Simulation summary

[transition-state theory on r2SCAN+rVV10] clean Mo(110), reaction [O]* + Ru(tmm)(CO)3 → [O]Ru(tmm)(CO)2* + CO (Ru(tmm)(CO)3 = tricarbonyl(trimethylenemethane)ruthenium) at a full inhibitor layer of acetic acid (bound by AcOH → C2H3O* + O* + ½ H2; 3.9 per nm²), less one molecule per cell,, 1.54 nm² cell, gas at 10 Pa (remark: not checked against measurements; from a constrained structure, not a true saddle; the product can fall back, so it assumes a further step that takes 1 s; the top may be a constrained point on the way into the layer; with estimated vibrations): log10 of the net turnover frequency in s⁻¹ at 150 °C, neglecting competing reactions = 0.6, log10 of the net turnover frequency in s⁻¹ at 250 °C, neglecting competing reactions = -2.6, log10 of the net turnover frequency in s⁻¹ at 350 °C, neglecting competing reactions = -3.9